First-principles data

Within r²SCAN+rVV10, the reaction aniline → C6H6N* + H* (by C-H scission, on the surface's metal atoms) on W(110) with a (2×1) array of threefold-coordinated O adatoms at a coverage of 0.5 ML (1.13 nm² cell) is found to have a Bader charge of the reacting W atom at the transition state of 0.64 e, a Bader charge of the reacting C atom at the transition state of -0.22 e and a Bader charge of the reacting H atom at the transition state of -0.13 e.